DFT results

With r2SCAN meta-GGA, we obtain for CuNO3 [R-3c] a CBM effective mass of 1.38 m0.
With r2SCAN meta-GGA, we obtain for Sr3PbSe4 [Pmmm] (remark: doubtful) a CBM effective mass of 0.22 m0.